First-principles data

compound	symmetry	functional	remark	result
hexagonal MoTe2(0001)/cubic SrF2(111) interface	-	r²SCAN+rVV10 with HSE06 band edges	-	valence offset (film less substrate) 4.49 eV; conduction offset (film less substrate) -3.37 eV
ScAlO3 perovskite	Pnma	r²SCAN	-	net moment 0.00 μB per atom
Ga2AsSb(001)/Eu interface	-	r²SCAN	-	interface energy -3.41 J/m²
VSe2 contact to 1L HfS2	-	r²SCAN+rVV10	-	unrelaxed work of separation 0.258 J/m²; spacing 3.38 Å; work function of the contact 5.23 eV; change of vacuum level on adding the sheet 0.0570 eV
AgAlTe2	I-42d	r²SCAN	-	strain at the best match to Si(001) that keeps its symmetry 14.6 %; strain at the best simple match to Si(001) that keeps its symmetry 14.65 %; strain at the best simple match to Si(001) 14.6 %
InGaAs2(001)/ZrGe2 interface	-	r²SCAN	-	interface energy -0.187 J/m²
cubic MgS(100)/triclinic HfZrO4(001) [baddeleyite (001)] interface	-	r²SCAN+rVV10 with HSE06 band edges	-	valence offset (film less substrate) 1.74 eV; conduction offset (film less substrate) 0.207 eV
CdBr2 on WSe2	-	HSE06 with r²SCAN's spin-orbit shift	-	computed lower sheet's gap 1.72 eV; computed upper sheet's gap 4.38 eV
cubic GaSb(100)/cubic InP(100) interface, coincidence cell 2	-	r²SCAN+rVV10 with HSE06 band edges	-	valence offset (film less substrate) 1.04 eV; conduction offset (film less substrate) 0.268 eV
hexagonal Co(0001)/cubic SrZrO3(100) contact	-	r²SCAN+rVV10 with HSE06 band edges	this method failed a lab check: a barrier's change between two metals on one substrate	electron barrier 2.13 eV; hole barrier 2.72 eV
vertical CdCl2/GaSe heterostructure of monolayers	-	HSE06 with r²SCAN's spin-orbit shift	-	computed lower sheet's gap 2.98 eV; computed upper sheet's gap 5.39 eV
Au3Sr on top of amorphous HfSiO4	-	r²SCAN	a learned potential made the glass; this method failed a lab check: effective work function on HfO₂	effective work function 3.77 eV
tetragonal CuGaSe2(110)/spinel MgSc2S4(110) interface	-	r²SCAN+rVV10 with HSE06 band edges	-	valence offset (film less substrate) 1.56 eV; conduction offset (film less substrate) 0.313 eV
NiTe2 contact to 1L GaTe	-	r²SCAN+rVV10	-	unrelaxed work of separation 0.248 J/m²; spacing 3.66 Å; work function of the contact 4.66 eV; change of vacuum level on adding the sheet -0.249 eV
TaC(100) contact to 1L ZrNCl	-	r²SCAN+rVV10 with HSE06 band edges	this method failed a lab check: a barrier's change between two contacts, against spectra	electron barrier 0.0317 eV; hole barrier 2.85 eV
cubic TlBr(100)/kesterite Cu2ZnSnS4(001) interface, coincidence cell 2	-	r²SCAN+rVV10 with HSE06 band edges	-	valence offset (film less substrate) -0.627 eV; conduction offset (film less substrate) -0.106 eV
Pnnm In4Se3(010) on P-4m2 AlGaAs2(001) [zincblende (100)]	-	r²SCAN+rVV10 with HSE06 band edges	-	valence offset (film less substrate) 0.0180 eV; conduction offset (film less substrate) -1.11 eV
NiSb on top of amorphous HfO2	-	r²SCAN	a learned potential made the glass	work function of the parted electrode 4.51 eV; unrelaxed work of separation 0.210 J/m²
cubic SiGe(110)/rhombohedral KLaTe2(10-14) interface	-	r²SCAN+rVV10 with HSE06 band edges	-	valence offset (film less substrate) 0.680 eV; conduction offset (film less substrate) -0.271 eV
Lu3Rh2In3	P-62m	r²SCAN	-	mass that the first step takes up as Mg 15.3 %
cubic PbTiO3(100)/tetragonal CaHCl(001) interface	-	r²SCAN+rVV10 with HSE06 band edges	-	valence offset (film less substrate) 1.53 eV; conduction offset (film less substrate) -0.681 eV
cubic MgSe2(110)/cubic RbCaF3(110) interface, coincidence cell 3	-	r²SCAN+rVV10 with HSE06 band edges	-	valence offset (film less substrate) 4.49 eV; conduction offset (film less substrate) -1.56 eV
I4/mmm SrGa4(103) on Pnma Cs2S(101)	-	r²SCAN+rVV10	this method failed a lab check: work of separation	work of separation 0.577 J/m²
Pnma NiSi(001) on Pm-3m HfRu(100)	-	r²SCAN+rVV10	-	work of separation 4.40 J/m²; shortest distance across 2.32 Å; contact potential 0.591 eV
hexagonal NbSi2(0001) deposited on orthorhombic In4Se3(010)	-	r²SCAN+rVV10	this method failed a lab check: work of separation	work of separation 0.692 J/m²
Pmn21 Cu3PSe4(010) on Fm-3m CeO2(111)	-	r²SCAN+rVV10	-	work of separation 0.739 J/m²; shortest distance across 1.95 Å; interface dipole 0.357 eV
P6/mmm VB2(10-11) on Pmn21 Cu2HgSiS4(010)	-	r²SCAN+rVV10 with HSE06 band edges	this method failed a lab check: a barrier's change between two metals on one substrate	electron barrier 0.0416 eV; hole barrier 1.60 eV
monoclinic N3Zr4	#12	r²SCAN	-	bulk modulus 210 GPa
Fddd TiGe2(111) on Cmcm ZrSi2(021)	-	r²SCAN+rVV10	-	work of separation 1.94 J/m²; shortest distance across 2.33 Å; contact potential -0.438 eV
fcc Th(100) deposited on CsCl-type ThTe(110), coincidence cell 3	-	r²SCAN+rVV10	-	work of separation 1.79 J/m²; shortest distance across 3.13 Å; contact potential 0.935 eV
rhombohedral NaRhO2(0001)/trigonal Tm2O2S(0001) interface	-	r²SCAN+rVV10 with HSE06 band edges	4f levels left out	valence offset (film less substrate) 2.78 eV; conduction offset (film less substrate) 1.90 eV
cubic BeSe(110)/antifluorite Mg2Si(110) interface	-	r²SCAN+rVV10 with HSE06 band edges	-	valence offset (film less substrate) -1.44 eV; conduction offset (film less substrate) 1.36 eV